DFT results

Se incorporated on Ge or Si sites at the boundary between the Ge layer and the underlying Si(111), 1.95 x 10^14 cm^-2 by r²SCAN => E(Ge site, interior of Ge) − E(main interface site) 0.18 eV
Ir contact to CdTe (001) by r²SCAN => interfacial energy γ 1.48 J m⁻²
film of cubic MgTe2 (100) on tetragonal CaO2 (001) by r2SCAN+rVV10 with HSE06 band edges => barrier height for holes going from MgTe2 to CaO2 1.22 eV, barrier height for electrons going from CaO2 to MgTe2 -2.15 eV
Ge_Si at the NiSi2(001)/Si(001) interface, 1.69 x 10^14 cm^-2 by HSE (remark: an idealized interface; the same calculation in r2SCAN failed its lab check) => E(Si site, interior of Si) − E(main interface site) 0.00 eV, energy difference ΔE (substitutional site in the 3rd Si atomic plane minus main interfacial site) 0.00 eV, site energy when replacing silicon in the interior of NiSi2, with the main interface site taken as zero 0.48 eV